DFT results

Compound & Symmetry & Case & Method & Remark & Result \\
\hline
amorphous form of InGaZnO4 & - & O atom (bonded to 1 In, 1 Ga and 1 Zn; 2.83 Å from the defect) at an O vacancy holding one H (charge +1; as H on metal; the missing O was bonded to 2 Ga and 1 Zn; nearest metals Zn at 2.2 Å, Ga at 2.2 Å, Ga at 2.4 Å, Zn at 2.8 Å and Ga at 3.2 Å) & LAK on r²SCAN geometries & such values missed their lab check; a learned potential made the glass & oxygen-17 quadrupolar coupling C_Q 4.88 MHz \\
H-terminated Si(100)-(2×1), one H per surface dimer atom & - & reaction Si-H* + MoO2Br2 → Si-(MoO2Br2·H)*, in-plane cell area 1.18 nm², pressure of the gas 10 Pa & transition-state theory on optB88-vdW//r²SCAN+rVV10 & r2SCAN+rVV10 missed its lab check on sticking probabilities; the product can fall back, so it assumes a further step that takes 1 s; with estimated vibrations & base-10 logarithm of the per-site net rate in s⁻¹ at 150 °C, assuming no competing reactions -6.1; base-10 logarithm of the per-site net rate in s⁻¹ at 250 °C, assuming no competing reactions -7.6; base-10 logarithm of the per-site net rate in s⁻¹ at 350 °C, assuming no competing reactions -8.6; base-10 logarithm of the per-site net rate in s⁻¹ at 450 °C, assuming no competing reactions -9.3 \\
transfer of the CH3NC(CH2)NCH3 ligand from adsorbed Ru(CH3NC(CH2)NCH3) to the Ru(10-11) surface, giving Ru* and CH3NC(CH2)NCH3* & - & - & harmonic transition-state theory on RPBE//rev-vdW-DF2 & - & base-10 logarithm of the forward reaction rate constant in s⁻¹ at 200 °C 3.9; base-10 logarithm of the forward reaction rate constant in s⁻¹ at 300 °C 5.5; base-10 logarithm of the forward reaction rate constant in s⁻¹ at 400 °C 6.6; common logarithm of the rate constant of the back reaction in s⁻¹ per site, at 300 °C and unit coverages 4.6 \\
amorphous GeS2 network & - & reaction Ge-S + H2O → Ge-OH + H-S of one molecule with one Ge-S bond, at a typical Ge–S–Ge linkage of 82°, breaking bond 2.26 Å, target Ge bonded to 4 S, leaving S to 2 Ge & PBE0-D3(BJ) on r²SCAN+rVV10 geometries & not checked against measurements; a learned potential made the glass & E(pre-reaction complex) − E(empty glass) − E(free molecule) 0.00 eV \\
gaseous SnF2(NH2) & - & name: amidodifluorotin & PBE0-D3(BJ)//ωB97X-D3(BJ) & not checked against measurements; a structure keeps a stray imaginary mode & IE_ad 8.83 eV \\
α-cristobalite SiO2(101) slab with single (Q3) silanols at a coverage of 4.9 nm⁻² & - & C atom (in C4H12N, which has no bond to the surface; bonded to 3 H and C; one of 2 alike) of reacted HNEt2 (turned into C4H12N (with H from the slab, with no bond to the surface)), surface coverage 0.61 nm⁻² & HSE06 ΔSCF on r²SCAN+rVV10 geometries & not checked against measurements; other products may be lower & core-level C 1s binding-energy shift (relative to C bonded to 3 H and C in gaseous HNEt2) 0.39 eV \\
electron-impact dissociative attachment of BCl2Br gas forming BCl2 and Br⁻ & - & - & B2GP-PLYP-D3(BJ)//ωB97X-D3(BJ) & not checked against measurements & thermodynamic threshold (T = 0 K) 0.98 eV \\
amorphous Si3N4 with surface densities of 4.3 NH2 and 4.3 NH per nm² & - & reaction Mo(PhEt)2 → Mo(PhEt)* + PhEt (Mo(PhEt)2 = bis(ethylbenzene)molybdenum) at a full inhibitor layer of acetylacetone (enol) (bound by Hacac + NH2* → C5H7O2* + NH3; 3.4 per nm²), less one molecule per cell,, in-plane cell area 1.16 nm², pressure of the gas 10 Pa & transition-state theory on HSE06-D3(BJ)//r²SCAN+rVV10 & not checked against measurements; crowded by its periodic images; from a constrained structure, not a true saddle; its edge-sharing tetrahedra may be unusually reactive; one patch of a glass that a learned potential made; the slab has a lower form; the true top may be higher; with estimated vibrations & common logarithm of the forward reaction rate coefficient (per second, from the adsorbed state) at 250 °C -23.8 \\
the gas-phase reaction Al(CH3)3 + Si(OH)(OSiH3)3 → Al(OSi(OSiH3)3)(CH3)2 + CH4 & - & second reactant: a molecular model of a lone silanol; surface modeled: silica & ωB97X-D3(BJ) & - & ΔS‡ (298 K, 1 bar, singlet path, vs. separated reactants) -207.0 J/(mol K); ΔE_ZPE (singlet TS minus separated reactants) -0.3 kJ mol⁻¹ \\
wet-etch step in which aqueous F⁻ breaks the Si-Ge bond of the SiGe cluster model SiH2(OH)-GeH3 & - & with 3 extra explicit water molecules and 1 M etchant, via an associative route & r²SCAN-D4/SMD//B3LYP-D4 & this method missed its lab check; rough, as its top isn't a saddle; ωB97M-V's barriers for Ge and SiGe are far above those from measured etch rates & Gibbs free energy barrier at 25 °C (largest rise from the reactants or any preceding minimum) 43.8 kJ mol⁻¹; log10 of the Eyring rate constant per bond (s⁻¹) at 25 °C and 1 M etchant 5.1 \\
cluster of 6 Rh atoms on the clean W termination of WC(0001) & - & unreacted with the surface & r²SCAN+rVV10 & this method missed its lab check; a larger cell may hold a lower, longer shape & energy of the heaped or upright form less the flat-lying form 2.69 eV \\
HfSiO4 & I41/amd & In on Hf's site & HSE06 & this charge state isn't settled & nearest-neighbour In–O distance, charge state +1 2.07 angstrom; indium displacement from the lattice site in the +1 charge state 0.26 angstrom; nearest-neighbour In–O distance, charge state -1 2.15 angstrom; indium displacement from the lattice site in the -1 charge state 0.00 angstrom; nearest-neighbour In–O distance, charge state -3 2.15 angstrom; indium displacement from the lattice site in the -3 charge state 0.16 angstrom \\
bare NiAl(110) surface & - & surface Ni atom (bonded to 6 Al and 4 Ni, and to C of the adsorbate; 0.1 Å above the adsorbate-free surface's top heavy atom; one of 2 alike) beside intact adsorbed CoCp(CO)2, surface coverage 1.08 nm⁻² & RPBE ΔSCF on r²SCAN+rVV10 geometries & its lab check passed, but had no case like this & Ni 2p3/2 core-level binding energy relative to EF (calibrated against one experimental peak) 853.28 eV; Ni 2p3/2 binding energy shift relative to the substrate peak 0.41 eV \\
bare Mo(110) with adsorbed Ru(acac)3 & - & non-dissociative adsorption, θ = 0.65 nm⁻² & r²SCAN+rVV10 & partly dissociated, with a bond stretched by over 18%; at best metastable, as a reacted form is lower in r2SCAN+rVV10 & surface deformation energy 0.78 eV; adsorbate distortion energy 8.29 eV; interaction energy between the distorted adsorbate and distorted surface -15.69 eV; change in nonlocal dispersion energy on adsorption -1.88 eV \\
non-crystalline In–Ga–Zn oxide with [In]:[Ga]:[Zn] = 3:1:1 & - & In atom (bonded to 6 O; 2.73 Å from the defect) at interstitial H (charge -1; as a hydroxyl; nearest metals In at 2.5 Å, Zn at 2.7 Å, In at 2.7 Å, In at 2.8 Å and In at 3.1 Å) & HSE06 on r²SCAN geometries & such values missed their lab check, which had only other elements; a learned potential made the glass; it may ionize in a larger cell; metals trap two of the electrons, and in HSE06 such forms are almost never as stable as charge +1; includes a lasting rearrangement of the glass & ¹¹⁵In quadrupolar coupling constant C_Q -291 MHz \\
a (001) superlattice of rutile TiO2 and HfO2 & - & 2 and 2 cation planes in turn, stress-free, space group I-4, the ideal rutile cell's axes a ≤ b & PBEsol on r²SCAN+rVV10 geometries & not checked against measurements; functionals give different space groups & average a-axis dynamical effective charge of titanium 6.22 e; avg. Ti Born effective charge (BEC, bb component) 6.22 e; mean Z*cc(Ti) 6.45 e; average a-axis dynamical effective charge of hafnium 5.41 e; avg. Hf Born effective charge (BEC, bb component) 5.41 e; mean Z*cc(Hf) 7.16 e \\
amorphous In-Ga-Zn oxide (In:Ga:Zn = 2:3:1) & - & O atom (bonded to 1 In, 1 Ga and 1 Zn at 1.89 to 2.08 Å), defect-free, quenched sample 1 & r²SCAN with semicore states & such values missed their lab check; a learned potential made the glass & oxygen-17 quadrupolar coupling C_Q 5.26 MHz \\
TiI4* dissociation to TiI3* + I* over Cl-precovered (10.3 nm⁻²), Si-terminated C54-TiSi2(111) & - & slab cell with a surface area of 1.36 nm² & optB88-vdW//rev-vdW-DF2 & the same calculation in rev-vdW-DF2 missed its lab check on clean surfaces' barriers; the surface itself rearranges; the layer rearranges into a lower form than its reference; it may split as it lands; the layer has a lower arrangement that the search missed; counts from the reactant's rearranged layer; the top may be too high, as its layer is in a higher form than the reactant's; may include a further rebuilding of the surface & energy barrier for the surface reaction from the adsorbed initial state 1.37 eV \\
GaAs & - & C_As–H_i, charge 0, atom: Ga with 1 C at 2.04 Å and 3 As at 2.47 to 2.52 Å, 2.0 Å from the defect & r²SCAN ΔSCF & such values missed their lab check, which had only other elements; one k-point can split like atoms by about 0.3 eV & Ga 2p core-level shift (CLS) referenced to the ideal bulk crystal -0.14 eV; Ga 2p BE shift due to initial-state effects, relative to the perfect lattice -0.23 eV; final-state contribution to the Ga 2p core-level shift relative to the perfect crystal 0.09 eV \\
fluorite-type NiSi2 & - & Sb_Si defect & PBEsol & not checked against measurements & triply degenerate eigenvalue of the elastic dipole tensor (> 0 for dilatation of the crystal) 13.4 eV \\
intermediate species in the vapor-phase ligand exchange of Ga(C2H5)3 with AlH3 producing GaH(C2H5)2 and AlH2(C2H5) & - & S = 0, new bonds formed and old bonds not yet broken & r²SCAN-D4//ωB97X-D3(BJ) & not checked against measurements & ΔH_298 with respect to the isolated reactants -115.5 kJ mol⁻¹ \\
amorphous HfO2 with 6.7 OH/nm² & - & reaction O-[C4H12NSi]* + Hf(MeCp)2Me(OMe) → O-Hf(MeCp)2(OMe)* + [C4H12NSi]Me (Hf(MeCp)2Me(OMe) = methoxo(methyl)bis(methylcyclopentadienyl)hafnium) at a full inhibitor layer of bis(dimethylamino)dimethylsilane (bound by SiMe2(NMe2)2 + H* → SiC4H12N* + C2H7N; 1.7 per nm²), in-plane cell area 1.19 nm² & ωB97M-V//r²SCAN+rVV10 & not checked against measurements; from a constrained structure, not a true saddle; one patch of a glass that a learned potential made; other bonds change too & transition-state energy relative to the separated reactants 3.17 eV; energy barrier with respect to the adsorbed state 4.02 eV \\
N(Si)2 dangling-bond defect near the Si(001)/Si3N4 interface & - & 1.6 Å into the amorphous Si3N4 from interface 2, total charge 0, reaction: N-H → bare N + H in a nearby bond & HISS & one path at one site in one model; not checked against measurements & forward activation energy 3.52 eV \\
monoclinic ZrO2 & P21/c & Si on Zr's site next to interstitial H, charge +1, C1 symmetry, local vibrational mode: the 2nd highest of 6, a bend or wag of H across its bond to O & HSE06 at r²SCAN's lattice & - & harmonic wavenumber 1098 cm^-1 \\
reaction HF* → F* + H* on Al-terminated θ-CuAl2(001) precovered with 10.9 F per nm² & - & slab cell with a surface area of 1.46 nm² & r²SCAN+rVV10//rev-vdW-DF2 & the same calculation in rev-vdW-DF2 missed its lab check on clean surfaces' barriers; the surface itself rearranges; the layer has a lower arrangement that the search missed; the barrier may be too high, as the path starts above the reactants' lowest state; counts from the reactant's rearranged layer; the top may be too high, as its layer is in a higher form than the reactant's; the search may have missed a lower arrangement of the layer; may include a further rebuilding of the surface; the saddle is mainly another motion than the bond's breaking & activation energy of the reverse reaction from the separately adsorbed products 3.96 eV \\
the gas-phase dissociative ionization e⁻ + Ru(Me-amd)2(CO) → Ru(Me-amd)(CO) + Me-amd⁺ (rearranged) + 2 e⁻ & - & Me-amd: N,N'-dimethylacetamidinato & r²SCAN-D4//ωB97X-D3(BJ) & not checked against measurements & thermodynamic threshold (T = 0 K) 11.82 eV \\
interstitial oxygen in amorphous gallium zinc oxide (Ga:Zn = 1:5) & - & peroxo site, q = 0 geometry: d(O–Ga) = 1.94 Å, d(O–Zn) = 2.05 and 2.23 Å, d(O′–Zn) = 1.97 and 2.14 Å & HISS & a learned potential made the glass; not checked against measurements, and a related check on crystals missed; one site in one model & (2-/0) level's depth below the conduction band minimum 1.44 eV; (2-/0) level relative to the valence band maximum 1.96 eV \\
non-crystalline In–Ga–Zn oxide with [In]:[Ga]:[Zn] = 5:1:3 & - & O atom (neighbours Ga at 1.86 Å (which has 4 O), Zn at 1.99 Å (4 O), In at 2.20 Å (6 O), In at 2.22 Å (5 O); 3.96 Å from the defect) at an O vacancy holding one H (charge +1; as H on metal; the missing O was bonded to 3 In and 1 Zn; nearest metals In at 2.0 Å, In at 2.2 Å, Zn at 2.2 Å, In at 2.7 Å and In at 3.5 Å) & HSE06 ΔSCF on r²SCAN geometries & not checked against measurements; a learned potential made the glass; without the cell's charged background, about 0.2 eV higher per unit of positive charge & O 1s chemical shift in binding energy, referenced to the average of all O sites in the defect-free film 0.60 eV \\
alpha-Al2O3 & R-3c & C_Al–H_i, charge +1, spin 1/2, about C1 symmetry, nucleus: O with 1 C at 1.39 Å and 3 Al at 1.95 to 2.22 Å, 1.39 Å from the atom with the most spin & HSE06 & this charge is never the stable one & smallest-magnitude principal value of the ¹⁷O hyperfine tensor 0.83 MHz; intermediate-magnitude principal value of the ¹⁷O hyperfine tensor -1.80 MHz; principal component of A(¹⁷O) with the largest absolute value -43.0 MHz; A_iso^core(¹⁷O) 8.75 MHz \\
RuAl & Pm-3m & randomly placed Cl atoms on Ru sites, 11.8 per 100 lattice sites, or 24% of the Ru sites & LDA on PBEsol geometries & the lattice partly rebuilt itself on relaxing & density of states at the Fermi level 0.36 states/(eV atom) \\
Se–Hf pair (neutral atoms, isolated) & - & lowest electronic state found, head-on collision, vs. center-of-mass energy & scalar-relativistic PBE0 & not checked against measurements & distance of closest approach at 1000 eV 0.670 angstrom; distance of closest approach at 3000 eV 0.4942 angstrom \\
Zn(C2H5)(acac)/Cu(111) adsorption system & - & acac: acetylacetonate & detailed balance with unit sticking on rev-vdW-DF2 & this method missed its lab check on binding energies & log10 k_des(200 °C) in s⁻¹ 5.6; log10 k_des(300 °C) in s⁻¹ 7.7; log10 k_des(400 °C) in s⁻¹ 9.2 \\